Computed values

When the CoNi2 (11-20) surface in P-3m1, no. 164 (slab: large) is calculated with r²SCAN, the H2O adsorption energy using the regularized-restored SCAN (r²SCAN) functional is -0.63 eV, the NH3 adsorption energy using the regularized-restored SCAN (r²SCAN) functional is -1.02 eV and the r2SCAN adsorption energy difference (H2O minus NH3) is 0.38 eV. When the Lu2S4Sn (101) surface in Pnma, no. 62 is calculated with r²SCAN, the H2O adsorption energy using the regularized-restored SCAN (r²SCAN) functional is -1.63 eV. We ran r²SCAN on the C3Co2Sc3 (001) surface in I4/mmm, no. 139 (slab: large) and found that its H2O adsorption energy using the regularized-restored SCAN (r²SCAN) functional is -0.77 eV, its NH3 adsorption energy using the regularized-restored SCAN (r²SCAN) functional is -0.84 eV and its r2SCAN adsorption energy difference (H2O minus NH3) is 0.070 eV. We ran r²SCAN on the (111) surface of Co7Ni in Fm-3m (slab: large) and found that its H2O adsorption energy using the regularized-restored SCAN (r²SCAN) functional is -0.44 eV, its NH3 adsorption energy using the regularized-restored SCAN (r²SCAN) functional is -0.85 eV and its r2SCAN adsorption energy difference (H2O minus NH3) is 0.41 eV. When the Ni7Pt25 (0001) surface in R-3m, no. 166 (slab: large) is calculated with r²SCAN, the H2O adsorption energy using the regularized-restored SCAN (r²SCAN) functional is -0.33 eV. When the BCuPd2 (130) surface in Cmcm, no. 63 (slab: large) is calculated with r²SCAN, the H2O adsorption energy using the regularized-restored SCAN (r²SCAN) functional is -0.49 eV, the NH3 adsorption energy using the regularized-restored SCAN (r²SCAN) functional is -1.09 eV and the r2SCAN adsorption energy difference (H2O minus NH3) is 0.59 eV. We ran r²SCAN on the CGaMo2 MAX phase (10-10) surface in P63/mmc, no. 194 and found that its H2O adsorption energy using the regularized-restored SCAN (r²SCAN) functional is -0.68 eV, its NH3 adsorption energy using the regularized-restored SCAN (r²SCAN) functional is -1.08 eV and its r2SCAN adsorption energy difference (H2O minus NH3) is 0.40 eV. We ran r²SCAN on the B2CdIr5MgNi (010) surface in Cmmm, no. 65 (slab: large) and found that its H2O adsorption energy using the regularized-restored SCAN (r²SCAN) functional is -0.84 eV, its NH3 adsorption energy using the regularized-restored SCAN (r²SCAN) functional is -1.22 eV and its r2SCAN adsorption energy difference (H2O minus NH3) is 0.38 eV. We ran r²SCAN on the NaO6Rh3 (010) surface in Pmm2, no. 25 and found that its H2O adsorption energy using the regularized-restored SCAN (r²SCAN) functional is -0.80 eV. When the Ni3P (110) surface in I-4, no. 82 (slab: large) is calculated with r²SCAN, the H2O adsorption energy using the regularized-restored SCAN (r²SCAN) functional is -0.55 eV, the NH3 adsorption energy using the regularized-restored SCAN (r²SCAN) functional is -0.97 eV and the r2SCAN adsorption energy difference (H2O minus NH3) is 0.42 eV. When the (114) surface of Pt4Cu3Sb in I4/mmm (slab: large) is calculated with r²SCAN, the H2O adsorption energy using the regularized-restored SCAN (r²SCAN) functional is -0.45 eV, the NH3 adsorption energy using the regularized-restored SCAN (r²SCAN) functional is -0.81 eV and the r2SCAN adsorption energy difference (H2O minus NH3) is 0.36 eV. When the Co4P3Si (011) surface in Pm, no. 6 (slab: large) is calculated with r²SCAN, the H2O adsorption energy using the regularized-restored SCAN (r²SCAN) functional is -0.57 eV, the NH3 adsorption energy using the regularized-restored SCAN (r²SCAN) functional is -1.15 eV and the r2SCAN adsorption energy difference (H2O minus NH3) is 0.58 eV. We ran r²SCAN on the Cu2O4PdPt (211) surface in Pnnm, no. 58 (slab: large) and found that its H2O adsorption energy using the regularized-restored SCAN (r²SCAN) functional is -1.35 eV, its NH3 adsorption energy using the regularized-restored SCAN (r²SCAN) functional is -2.07 eV and its r2SCAN adsorption energy difference (H2O minus NH3) is 0.72 eV. When the (0001) surface of D019 WIr3 in P63/mmc (slab: large) is calculated with r²SCAN, the H2O adsorption energy using the regularized-restored SCAN (r²SCAN) functional is -0.96 eV, the NH3 adsorption energy using the regularized-restored SCAN (r²SCAN) functional is -1.49 eV and the r2SCAN adsorption energy difference (H2O minus NH3) is 0.53 eV. When the B6Ni23 (111) surface in Fm-3m, no. 225 is calculated with r²SCAN, the H2O adsorption energy using the regularized-restored SCAN (r²SCAN) functional is -0.70 eV, the NH3 adsorption energy using the regularized-restored SCAN (r²SCAN) functional is -1.14 eV and the r2SCAN adsorption energy difference (H2O minus NH3) is 0.44 eV.